HfNb3In2 (P1); DFT-r2SCAN; calculated VBM–CBM gap 0.00 eV
La2OS2, (010)-cut slab, ≈8-Å-thick layer with the outermost S substituted by Te, indices in the ordered crystal's lattice basis; DFT (LDA); E_vac − E_CBM 3.91 eV
GaAlNP (Pmc21); DFT-HSE06; conduction-band effective mass 0.27 m0
Ru3NiAl6 (Amm2), neutral Al-site vacancy (site 1 of 6), 30 atoms/cell; DFT-r2SCAN; average outward breathing displacement of the defect's nearest neighbours -0.011 Å; largest displacement of a host atom 0.158 Å